TiW<sub>2</sub>O<sub>8</sub> (No. 164), on the lattice of HfW2O8; rVV10 (remark: doubtful: it relaxed to a cell whose proportions differ from the given one's by over 8%); lowest optical phonon at the zone centre (negative if imaginary) 65.88 cm⁻¹
HP3-SiS<sub>2</sub>, -1.6% biaxial strain in the (001) plane; r²SCAN; lowest optical phonon at the zone centre (negative if imaginary) 127.8 cm⁻¹; mean lattice thermal conductivity at 300 K 15.06 W/(m K); lattice thermal conductivity across the c axis at 300 K 13.23 W/(m K); lattice thermal conductivity along the c axis at 300 K 18.74 W/(m K); mean lattice thermal conductivity at 300 K with a single isotope of each element 15.35 W/(m K)
ordered In<sub>0.8</sub>Ga<sub>0.2</sub>P<sub>0.2</sub>As<sub>0.8</sub> (No. 44), -2.4% uniaxial strain along [010]; PET-OMat-S (machine-learned potential); lowest optical phonon at the zone centre (negative if imaginary) 43.62 cm⁻¹
Sr<sub>2</sub>Ca<sub>2</sub>Bi<sub>2</sub>S (No. 139), -1.5% uniaxial strain along [001]; HSE06; lowest optical phonon at the zone centre (negative if imaginary) 46.36 cm⁻¹
ScSbMn2O6 (R3); PBEsol (remark: not the ground state); lowest optical phonon at the zone centre (negative if imaginary) 124.6 cm⁻¹
Ga4PAsSb2 (Pmm2), -0.75% uniaxial strain along [010]; HSE06; lowest optical phonon at the zone centre (negative if imaginary) 59.42 cm⁻¹
FePdPt<sub>2</sub> (No. 123); EAM (force field); lowest optical phonon at the zone centre (negative if imaginary) 110.8 cm⁻¹
Fr2NbOF5 (I4mm), -3% uniaxial strain along [100]; r²SCAN; lowest optical phonon at the zone centre (negative if imaginary) 38.78 cm⁻¹; mean electronic relative permittivity 2.243; long-wavelength refractive index (mean over directions) 1.498
WMnFeAl (No. 216), -1% biaxial strain in the (001) plane; BEEF-vdW; lowest optical phonon at the zone centre (negative if imaginary) 186.6 cm⁻¹
Sn<sub>3</sub>SeTe<sub>2</sub> (No. 164), on the lattice of Ge3SeTe2; PBEsol; lowest optical phonon at the zone centre (negative if imaginary) 84.49 cm⁻¹
ordered Ca<sub>2</sub>PCl<sub>0.5</sub>Br<sub>0.5</sub> (No. 10), on the lattice of Sr4P2ClBr; PBEsol; lowest optical phonon at the zone centre (negative if imaginary) -44.73 cm⁻¹; mean electronic relative permittivity 5.245; long-wavelength refractive index (mean over directions) 2.290
Ti3InN (Pm-3m), +4.5% uniaxial strain along [001]; r²SCAN; lowest optical phonon at the zone centre (negative if imaginary) 163.3 cm⁻¹
chalcopyrite MgSiP<sub>2</sub>, on the lattice of CdSiP2; PET-OMAD-S (machine-learned potential); lowest optical phonon at the zone centre (negative if imaginary) 110.3 cm⁻¹
AuCuGa2O4 (P-6m2); MACE-MPA-0 (machine-learned potential); lowest optical phonon at the zone centre (negative if imaginary) 46.26 cm⁻¹
Ge<sub>4</sub>SF<sub>6</sub> (No. 146), at 1.5 GPa; SevenNet-l3i5+D3(BJ) (machine-learned potential); lowest optical phonon at the zone centre (negative if imaginary) 72.52 cm⁻¹
LaZrCo2Sn2 (P-3m1); PBEsol; lowest optical phonon at the zone centre (negative if imaginary) 106.9 cm⁻¹